DFT results

Q: What does rev-vdW-DF2 give for SiCl$_{2}$ on Rh(211) (remark: some starts fell apart, so it may be short-lived)?
A: The closest Cl(ads)–Rh(surf) contact is 2.46 Å, the closest Si(ads)–Rh(surf) contact is 2.42 Å and the d(Cl–Si) in the adsorbate is 2.28 Å.